Simulation summary

Formula, Case, Functional, Remark, Passivation reaction energy (negative if exothermic) exchanging atoms with H2 molecules and Cl2 molecules (Fermi level at mid-gap of Si) [eV], Passivation reaction energy (negative if exothermic) from HCl (Fermi level at mid-gap of Si) [eV]
a regular Si-Si bond with added H and Cl near the interface of SiO2 on Si(001) (model 2), 1.9 Å into the Si from interface 1, HISS, one site in one model; not checked against measurements, -1.23, -0.21